HSE06 predicts that Ta<sub>2</sub>WC<sub>2</sub>Si (I4mm, tetragonal) has a formation enthalpy of -0.18 eV atom⁻¹. LDA predicts that ZnGe (C2/m, monoclinic) has a formation enthalpy of 0.23 eV atom⁻¹. LDA predicts that Zr<sub>3</sub>S<sub>2</sub>Se<sub>4</sub> (P3m1, trigonal) (remark: doubtful: it includes the strain energy of another functional's geometry) has a formation enthalpy of -1.46 eV atom⁻¹. r²SCAN predicts that ScCu<sub>2</sub>Ga<sub>4</sub> (R-3m, rhombohedral) has a formation enthalpy of -0.32 eV atom⁻¹.